{"compound": "tetragonal ordered Cd0.5Zn0.5S", "space_group": "I-4m2", "system": "point defect Te_S (next to 2 Cd and 2 Zn), 1-in-16 replacement", "method": "GGA-PBEsol", "energy of substitution [eV]": 1.05}
{"compound": "BaAg2GaGe", "system": "thin (100)-oriented layer, ca. 9 Å thick, in the ordered crystal's own setting", "method": "mTASK", "workfunction [eV]": 2.98}
{"compound": "tetragonal Sc2ZrCo3(110) surface", "space_group": "P4/mmm", "system": "8.8 Å thick", "method": "PBEsol+DMFT", "largest long-lived d-shell local moment in the paramagnetic state [μB]": 0.382, "largest instantaneous d-shell magnetic moment [μB]": 1.457, "quasiparticle mass renormalization": 1.435}
{"compound": "chalcopyrite zinc tin arsenide", "system": "point defect Co_Sn, 1-in-10 replacement", "method": "PBEsol+U", "remark": "doubtful: the moment doesn't fit the electron count, so bands are partly filled on this k-mesh", "net μ_spin per cell [μB]": 1.242, "maximum local spin moment [μB]": 1.602}
{"compound": "rhombohedral FrTlCl3", "space_group": "R-3", "system": "point defect Rb_Fr, 1-in-6 replacement", "method": "HSE", "remark": "doubtful", "calculated widest band gap in the vicinity of the Fermi level [eV]": 2.292}
{"compound": "BaSr2Pd", "space_group": "Cmcm", "system": "(001) surface, 5.2 Å film", "method": "r²SCAN", "workfunction [eV]": 2.37}
{"compound": "tetragonal TiNbPdZn", "space_group": "P4mm", "system": "point defect V_Zn×, cell size N_atoms = 32", "method": "GGA-PBEsol", "electronic DOS in a window of about ±0.4 eV centered on the Fermi energy [states/eV per atom]": 0.833}
{"compound": "tetragonal lithium zinc phosphate", "space_group": "I-4", "system": "point defect Sn_P, 1-in-5 replacement", "method": "SevenNet-0+D3(BJ) (machine-learned potential)", "energy of substitution [eV]": 6.14}